{"compound": "ordered RbAgCd₀.₅Hg₀.₅Se₂", "space_group": "C222", "method": "PBEsol", "bulk modulus [GPa]": 28}
{"compound": "Mg8Hf3ZrPb4", "space_group": "I4/mmm", "method": "LDA", "density of states N(E) averaged over approximately EF ± 0.4 eV [states/eV per atom]": 0.511}
{"compound": "Ag2TeS", "space_group": "Cmc21", "system": "(110) surface, 4.1 Å film", "method": "optB86b-vdW", "calculated smallest direct gap [eV]": 1.720}
{"compound": "Ga4AlSb5", "space_group": "I-4", "experiment": "Al0.2Ga0.8Sb (alloy, F-43m): band gap 0.94 eV (300 K, cast ingot, p-type 8.6e17 to 2.8e18 cm-3, optical)", "method": "HISS", "calculated bandgap [eV]": 1.43}
{"compound": "Ca3Pd2Ag", "space_group": "P4/mmm", "system": "Au substituting for Ag, 1 in 4", "method": "r2SCAN+SOC", "density of states N(E) averaged over approximately EF ± 0.4 eV [states/eV per atom]": 0.373}
{"compound": "KLiMgO2", "space_group": "C2/m", "system": "(110) surface, 9.5 Å film", "method": "rMGGAC", "electron affinity (EA) [eV]": 1.03}
{"compound": "ordered Sc₀.₆₂₅In₀.₃₇₅N", "space_group": "Amm2", "system": "neutral scandium vacancy (site 3 of 3), 32-atom supercell", "method": "r2SCAN", "mean radial shift ⟨Δr⟩ of the defect's first neighbours (negative if inward) [Å]": 0.155, "largest atomic shift in the host crystal [Å]": 0.163}
{"compound": "LuLi₂KSb₂", "space_group": "P-3m1", "system": "(11-20) facet, t_film = 4.6 Å", "method": "HSE06", "calculated bandgap [eV]": 1.52}